Calculated properties

Compound; Space group; Case; Functional; Remark; Density of states within about 0.4 eV of the Fermi level [states/eV per atom]
NbW2C2N; #156; v(W)^{×} (next to 3 C and 3 N), 24 atoms/cell; DFT-PBEsol; -; 0.364
ordered HfSe0.5Te1.5; #156; v(Hf)^{×} (next to 3 Se and 3 Te), 24 atoms/cell; PBE+D3(BJ); -; 0.357
HfZrCN; #156; v(N)^{×}, 36 atoms/cell; DFT (LDA); -; 0.303
NbMoB4; #191; -; DFT-PBEsol; -; 0.383
Sc2SeTe2; #187; -; DFT (LDA); doubtful; 0.129
B27 titanium monosilicide; -; -; DFT-PBEsol; -; 0.384
TaWSSe3; #156; O(i)^{×}, 24 atoms/cell; rVV10; doubtful: the average over energy may be far from the value at the Fermi level itself, and can even change the other way; 0.239
HfWN2; #174; -; DFT (LDA); -; 0.160
ordered NbW0.5Mo0.5Se4; #25; W(i)^{×}, 24 atoms/cell; DFT (LDA); -; 0.415
Li7Sn2; #65; Li(Sn)^{×} (next to 13 Li and 1 Sn), 36 atoms/cell; DFT-r2SCAN; -; 0.191
TaNbCN; P3m1; neutral N vacancy (next to 6 Nb), 32-atom cell; DFT-PBEsol; -; 0.336
HfZrSe2Te2; P3m1; Bi substituting for Te (next to 3 Zr), 25% Bi; r2SCAN+D3(BJ); -; 0.233
Ti2HfCN2; #164; -; AM05; -; 0.321
ordered SnS1.5Te0.5; #46; Bi(Sn) (next to 4 S and 2 Te), dopant: Bi, 25%; DFT-PBEsol; -; 0.283
Ca5Si3; #69; Al(Si) (8-fold site), substituted fraction x = 1/12; DFT-PBE; doubtful; 0.459
ordered HfSe0.75Te1.25; #156; -; DFT (LDA); -; 0.262